DFT results

SevenNet-l3i5 (machine-learned potential) predicts that CaInNO (space group Pca2<sub>1</sub>) has a B<sub>0</sub> of 88 GPa.